With rev-vdW-DF2, we obtain for the rhodium adatom on Rh(211) with preadsorbed oxygen at an areal density of 7.5 O atoms/nm² (1.07 nm² cell) a shortest bond from adsorbate Rh to surface Rh of 2.56 angstrom.